reaction Ru(chd)(CO)3* + O* → Ru(chd)(CO)2* + CO2* on Ru(10-15) precovered with 5.9 O per nm², 1.69 nm² cell, chd: 1,3-cyclohexadiene
functional: rev-vdW-DF2
remark: this method missed its lab check on clean surfaces' barriers; the barrier may be far too high, as the path may not begin at the reactant's lowest pose; the layer rearranges into a higher form than its reference, and a lower one may exist; the search may have missed a lower arrangement of the layer; the clean surface was searched harder than the layer; it binds differently on the clean surface; the clean surface's cell may differ in width; the clean surface's value is doubtful
ETS(covered) − ETS(clean), both relative to the gas phase: 2.79 eV